We ran scalar-relativistic MP2 on an isolated pair of neutral K and Hg atoms (lowest electronic state found, head-on collision, by centre-of-mass energy) (remark: not checked against measurements) and found that its r_min(E = 1000 eV) is 0.633 Å and its r_min(E = 3000 eV) is 0.4444 Å.
We ran scalar-relativistic ωB97M-V on an isolated C⁰–Ge⁰ atom pair (lowest electronic state found, head-on collision, by centre-of-mass energy) (remark: not checked against measurements) and found that its r_min(E = 1000 eV) is 0.3657 Å and its r_min(E = 3000 eV) is 0.2229 Å.
We ran scalar-relativistic LDA on an isolated Ag⁰–Hf⁰ atom pair (lowest electronic state found, head-on collision, by centre-of-mass energy) (remark: not checked against measurements) and found that its r_min(E = 300 eV) is 0.950 Å, its r_min(E = 1000 eV) is 0.721 Å and its r_min(E = 3000 eV) is 0.532 Å.
When an isolated neutral Re–Re atom pair (lowest electronic state found, head-on collision, by centre-of-mass energy) is calculated with scalar-relativistic MP2 (remark: not checked against measurements; lacks spin-orbit coupling, which matters here; far from CCSD(T), as second order isn't enough), the r_min(E = 1 eV) is 1.662 Å, the r_min(E = 3 eV) is 1.630 Å, the r_min(E = 10 eV) is 1.546 Å and the r_min(E = 30 eV) is 1.407 Å.
When an isolated Si⁰–K⁰ atom pair (lowest electronic state found, head-on collision, by centre-of-mass energy) is calculated with scalar-relativistic r²SCAN (remark: not checked against measurements), the r_min(E = 1 eV) is 2.101 Å, the r_min(E = 3 eV) is 1.876 Å, the r_min(E = 10 eV) is 1.530 Å, the r_min(E = 30 eV) is 1.244 Å, the r_min(E = 100 eV) is 0.951 Å and the r_min(E = 300 eV) is 0.660 Å.
When an isolated pair of neutral He and Lu atoms (lowest electronic state found, head-on collision, by centre-of-mass energy) is calculated with scalar-relativistic LDA (remark: not checked against measurements), the r_min(E = 1000 eV) is 0.2939 Å and the r_min(E = 3000 eV) is 0.1811 Å.
When an isolated Zn⁰–Ga⁰ atom pair (lowest electronic state found, head-on collision, by centre-of-mass energy) is calculated with scalar-relativistic ωB97M-V (remark: not checked against measurements), the r_min(E = 1000 eV) is 0.562 Å and the r_min(E = 3000 eV) is 0.3927 Å.
When an isolated In⁰–W⁰ atom pair (lowest electronic state found, head-on collision, by centre-of-mass energy) is calculated with scalar-relativistic Hartree-Fock (remark: not checked against measurements), the r_min(E = 300 eV) is 0.983 Å, the r_min(E = 1000 eV) is 0.739 Å and the r_min(E = 3000 eV) is 0.543 Å.
We ran scalar-relativistic Hartree-Fock on an isolated Sn⁰–Te⁰ atom pair (lowest electronic state found, head-on collision, by centre-of-mass energy) (remark: not checked against measurements) and found that its r_min(E = 1 eV) is 2.081 Å, its r_min(E = 3 eV) is 1.988 Å, its r_min(E = 10 eV) is 1.800 Å, its r_min(E = 30 eV) is 1.557 Å, its r_min(E = 100 eV) is 1.259 Å and its r_min(E = 300 eV) is 1.006 Å.
When an isolated He⁰–Rh⁰ atom pair (lowest electronic state found, head-on collision, by centre-of-mass energy) is calculated with scalar-relativistic MP2 (remark: not checked against measurements; less sure, as one determinant describes the pair poorly), the r_min(E = 3 eV) is 1.273 Å.
When an isolated Co⁰–Kr⁰ atom pair (lowest electronic state found, head-on collision, by centre-of-mass energy) is calculated with scalar-relativistic MP2 (remark: not checked against measurements; less sure, as one determinant describes the pair poorly), the r_min(E = 1 eV) is 2.066 Å and the r_min(E = 3 eV) is 1.828 Å.
We ran scalar-relativistic ωB97M-V on an isolated Cd⁰–Te⁰ atom pair (lowest electronic state found, head-on collision, by centre-of-mass energy) (remark: not checked against measurements) and found that its r_min(E = 1000 eV) is 0.728 Å and its r_min(E = 3000 eV) is 0.526 Å.
We ran scalar-relativistic LDA on an isolated Ba⁰–Ir⁰ atom pair (lowest electronic state found, head-on collision, by centre-of-mass energy) (remark: not checked against measurements; lacks spin-orbit coupling, which matters here) and found that its r_min(E = 1 eV) is 1.778 Å, its r_min(E = 3 eV) is 1.734 Å, its r_min(E = 10 eV) is 1.631 Å, its r_min(E = 30 eV) is 1.471 Å and its r_min(E = 100 eV) is 1.242 Å.
When an isolated Al⁰–Rb⁰ atom pair (lowest electronic state found, head-on collision, by centre-of-mass energy) is calculated with scalar-relativistic CCSD(T) (remark: not checked against measurements), the r_min(E = 1 eV) is 2.399 Å, the r_min(E = 3 eV) is 2.079 Å, the r_min(E = 10 eV) is 1.682 Å, the r_min(E = 30 eV) is 1.355 Å, the r_min(E = 100 eV) is 1.014 Å and the r_min(E = 300 eV) is 0.729 Å.
When an isolated Na⁰–Pt⁰ atom pair (lowest electronic state found, head-on collision, by centre-of-mass energy) is calculated with scalar-relativistic r²SCAN (remark: not checked against measurements; lacks spin-orbit coupling, which matters here), the r_min(E = 1 eV) is 1.821 Å, the r_min(E = 3 eV) is 1.696 Å, the r_min(E = 10 eV) is 1.483 Å, the r_min(E = 30 eV) is 1.257 Å and the r_min(E = 100 eV) is 0.997 Å.
We ran scalar-relativistic ωB97M-V on an isolated Be⁰–La⁰ atom pair (lowest electronic state found, head-on collision, by centre-of-mass energy) (remark: not checked against measurements) and found that its r_min(E = 1000 eV) is 0.3836 Å and its r_min(E = 3000 eV) is 0.2389 Å.
We ran scalar-relativistic CCSD(T) on an isolated Ne⁰–Br⁰ atom pair (lowest electronic state found, head-on collision, by centre-of-mass energy) (remark: not checked against measurements) and found that its r_min(E = 1000 eV) is 0.4455 Å and its r_min(E = 3000 eV) is 0.2922 Å.
We ran scalar-relativistic ωB97M-V on an isolated Ba⁰–La⁰ atom pair (lowest electronic state found, head-on collision, by centre-of-mass energy) (remark: not checked against measurements) and found that its r_min(E = 1 eV) is 2.440 Å, its r_min(E = 3 eV) is 2.260 Å, its r_min(E = 10 eV) is 1.993 Å, its r_min(E = 30 eV) is 1.702 Å, its r_min(E = 100 eV) is 1.359 Å and its r_min(E = 300 eV) is 1.035 Å.
When an isolated Nb⁰–Mo⁰ atom pair (lowest electronic state found, head-on collision, by centre-of-mass energy) is calculated with scalar-relativistic Hartree-Fock (remark: not checked against measurements), the r_min(E = 3000 eV) is 0.4733 Å.
When an isolated pair of neutral Ge and Hf atoms (lowest electronic state found, head-on collision, by centre-of-mass energy) is calculated with scalar-relativistic r²SCAN (remark: not checked against measurements; lacks spin-orbit coupling, which matters here), the r_min(E = 1 eV) is 1.869 Å, the r_min(E = 3 eV) is 1.786 Å, the r_min(E = 10 eV) is 1.612 Å, the r_min(E = 30 eV) is 1.387 Å and the r_min(E = 100 eV) is 1.121 Å.
When an isolated P⁰–Sc⁰ atom pair (lowest electronic state found, head-on collision, by centre-of-mass energy) is calculated with scalar-relativistic CCSD(T) (remark: not checked against measurements), the r_min(E = 1 eV) is 1.736 Å, the r_min(E = 3 eV) is 1.650 Å, the r_min(E = 10 eV) is 1.451 Å, the r_min(E = 100 eV) is 0.941 Å, the r_min(E = 300 eV) is 0.689 Å and the r_min(E = 1000 eV) is 0.444 Å.
We ran scalar-relativistic r²SCAN on an isolated Tc⁰–W⁰ atom pair (lowest electronic state found, head-on collision, by centre-of-mass energy) (remark: not checked against measurements; r2SCAN's free Tc atom has a configuration that isn't the lowest in CCSD(T); lacks spin-orbit coupling, which matters here) and found that its r_min(E = 1 eV) is 1.651 Å, its r_min(E = 3 eV) is 1.605 Å, its r_min(E = 10 eV) is 1.502 Å, its r_min(E = 30 eV) is 1.354 Å and its r_min(E = 100 eV) is 1.145 Å.
When an isolated pair of neutral Mn and Mo atoms (lowest electronic state found, head-on collision, by centre-of-mass energy) is calculated with scalar-relativistic PBE0 (remark: not checked against measurements), the r_min(E = 1 eV) is 1.852 Å, the r_min(E = 3 eV) is 1.595 Å, the r_min(E = 10 eV) is 1.392 Å, the r_min(E = 30 eV) is 1.211 Å, the r_min(E = 100 eV) is 0.991 Å and the r_min(E = 300 eV) is 0.794 Å.
We ran scalar-relativistic r²SCAN on an isolated Te⁰–Cs⁰ atom pair (lowest electronic state found, head-on collision, by centre-of-mass energy) (remark: not checked against measurements) and found that its r_min(E = 1 eV) is 2.355 Å, its r_min(E = 3 eV) is 2.224 Å, its r_min(E = 10 eV) is 1.975 Å, its r_min(E = 30 eV) is 1.678 Å, its r_min(E = 100 eV) is 1.330 Å and its r_min(E = 300 eV) is 1.030 Å.